Computed values

According to MS0, monoclinic SrH4O2BrCl in Cm, #8 (remark: doubtful: the cell and its end members may not have kept one structure) has a ΔE_mix vs. C2/m SrH4O2Br2 and C2/m SrH4O2Cl2 of 0.564 meV/atom.